HSE06 run on infinite-layer CaCuO2, point defect Ru_Cu, 1 in 8 finished: average DOS within approximately ±0.4 eV of the Fermi level = 0.136 states/eV per atom, spin polarization near EF = -69.84 %, total spin moment ms of the cell = 3.342 μ_B
v2-sregTM run on C1 N4 Nb3 V2 (No. 156), neutral point defect Va_N (site 2 of 4), 40-atom cell finished: average DOS within approximately ±0.4 eV of the Fermi level = 0.415 states/eV per atom
rVV10 run on Mo1 Te8 Ti1 W2 (No. 25), neutral point defect V_Te (next to 2 Mo and 1 W), 24-atom cell finished: average DOS within approximately ±0.4 eV of the Fermi level = 0.582 states/eV per atom
r2SCAN run on Au7 Ca1 (No. 225), neutral point defect Ca_Au (next to 10 Au and 2 Ca), 32-atom cell finished: average DOS within approximately ±0.4 eV of the Fermi level = 0.306 states/eV per atom
PBEsol run on Ge4 Ni2 Ti1 Zr1 (No. 99) finished: average DOS within approximately ±0.4 eV of the Fermi level = 0.669 states/eV per atom
optB88-vdW run on PdCo3SiGe3 (Cm), Pt substituting for Pd, 1 in 4 finished: average DOS within approximately ±0.4 eV of the Fermi level = 0.578 states/eV per atom
rVV10 run on Ga1 Ir1 V6 (No. 200) finished: average DOS within approximately ±0.4 eV of the Fermi level = 1.008 states/eV per atom
r2SCAN run on B4 Co1 Fe7 (No. 38), neutral point defect Co_Fe (site 5 of 5), 36-atom cell finished: average DOS within approximately ±0.4 eV of the Fermi level = 0.499 states/eV per atom, spin polarization near EF = -48.65 %, total spin moment ms of the cell = 51.88 μ_B, largest on-site spin moment = 2.654 μ_B
HSE03 run on La1 Mg2 Si2 (No. 139), point defect As_Si, 10% As finished: average DOS within approximately ±0.4 eV of the Fermi level = 0.357 states/eV per atom
PBEsol run on Mn3 N1 Sn1 (No. 221), point defect C_N, 1 in 7 finished: average DOS within approximately ±0.4 eV of the Fermi level = 0.896 states/eV per atom, spin polarization near EF = -22.37 %, total spin moment ms of the cell = 17.7 μ_B, largest on-site spin moment = 0.835 μ_B
r2SCAN run on Co4 Rh1 Ti1 (No. 216) (remark: doubtful) finished: average DOS within approximately ±0.4 eV of the Fermi level = 1.003 states/eV per atom, spin polarization near EF = -58.33 %, largest on-site spin moment = 1.814 μ_B
HSE06 run on P1 Pt1 S1 (No. 198) finished: average DOS within approximately ±0.4 eV of the Fermi level = 0.390 states/eV per atom
r2SCAN run on Al1 Rh1 U1 (No. 189), point defect Ag_Rh (next to 6 Al and 3 U), 1 in 9 finished: average DOS within approximately ±0.4 eV of the Fermi level = 1.079 states/eV per atom, spin polarization near EF = 44.67 %, total spin moment ms of the cell = 21.2 μ_B, largest on-site spin moment = 2.171 μ_B
BEEF-vdW run on Ba1 Gd1 O2 (No. 12) finished: average DOS within approximately ±0.4 eV of the Fermi level = 0.595 states/eV per atom, spin polarization near EF = -57.17 %, largest on-site spin moment = 6.692 μ_B
BEEF-vdW run on As5 Sc1 Y4 (No. 87), point defect Hf_Sc, 1 in 4 finished: average DOS within approximately ±0.4 eV of the Fermi level = 0.135 states/eV per atom
r2SCAN run on Ti3Te2Se2 (Pm) finished: average DOS within approximately ±0.4 eV of the Fermi level = 0.635 states/eV per atom
r²SCAN+rVV10 run on Nb1 S6 Se2 W3 (No. 187), neutral point defect Se_S (site 1 of 3), 36-atom cell finished: average DOS within approximately ±0.4 eV of the Fermi level = 0.213 states/eV per atom
r2SCAN run on Co5 Fe1 Ga6 (No. 12) finished: average DOS within approximately ±0.4 eV of the Fermi level = 0.398 states/eV per atom
HISS run on IrPd2Te6 (P-31m), neutral Te vacancy, 27-atom cell finished: average DOS within approximately ±0.4 eV of the Fermi level = 0.302 states/eV per atom
r2SCAN run on Rb2LiCdF6 (Fm-3m) finished: average DOS within approximately ±0.4 eV of the Fermi level = 0.520 states/eV per atom
HISS run on Nb2 S5 Se1 W1 (No. 8), neutral point defect V_W, 36-atom cell finished: average DOS within approximately ±0.4 eV of the Fermi level = 0.360 states/eV per atom
r2SCAN run on Mg6RhIn2 (P31m), Cd substituting for In, 1 in 12 (remark: doubtful) finished: average DOS within approximately ±0.4 eV of the Fermi level = 0.352 states/eV per atom
HSE06 run on B4 Co4 Fe3 Ni1 (No. 38) finished: average DOS within approximately ±0.4 eV of the Fermi level = 0.294 states/eV per atom, spin polarization near EF = -26.67 %, largest on-site spin moment = 2.901 μ_B
LDA+SOC run on Hf4Zr2CN5 (C2/m) finished: average DOS within approximately ±0.4 eV of the Fermi level = 0.272 states/eV per atom
HSE06 run on Bi1 Pt2 Te3 (No. 164), point defect Sb_Bi, 1 in 6 finished: average DOS within approximately ±0.4 eV of the Fermi level = 0.307 states/eV per atom
MVS run on Mn1 Sc2 Si2 Ti1 (No. 115), point defect Cu_Mn, 1 in 4 (remark: doubtful) finished: average DOS within approximately ±0.4 eV of the Fermi level = 0.641 states/eV per atom, spin polarization near EF = -12.34 %, total spin moment ms of the cell = 1.98 μ_B, largest on-site spin moment = 3.161 μ_B
r2SCAN run on Hf3 Se6 Te4 Zr2 (No. 156), point defect Sn_Zr (site 1 of 2), 1 in 6 finished: average DOS within approximately ±0.4 eV of the Fermi level = 0.196 states/eV per atom
BEEF-vdW run on Cr3Si-type Nb3Al, point defect Ta_Nb, 1 in 24 finished: average DOS within approximately ±0.4 eV of the Fermi level = 1.260 states/eV per atom
HSE03 run on HfZr4Se7Te3 (P3m1), neutral Hf-on-Zr antisite (site 2 of 4), 45-atom cell finished: average DOS within approximately ±0.4 eV of the Fermi level = 0.161 states/eV per atom
rMS-RPBEl run on Ir2 Sn1 Ti2 (No. 127), neutral point defect V_Ir, 30-atom cell finished: average DOS within approximately ±0.4 eV of the Fermi level = 0.504 states/eV per atom
PBEsol run on Al1 Nb5 W4 (No. 123), neutral point defect Al_W (14-fold site), 40-atom cell finished: average DOS within approximately ±0.4 eV of the Fermi level = 0.672 states/eV per atom
optB88-vdW run on In1 P1 Sr1 (No. 129) finished: average DOS within approximately ±0.4 eV of the Fermi level = 0.295 states/eV per atom